Crystal	Space group	Theory	Result
AgF6HgNi	C2/c, No. 15	r2SCAN+U	magnitude of m_s(Ag) with SOC 0.54 Bohr magnetons; magnitude of m_s(Ni) with SOC 1.69 Bohr magnetons
O6PuRa2Y	Fm-3m, No. 225	r2SCAN meta-GGA	magnitude of m_s(Pu) with SOC 2.54 Bohr magnetons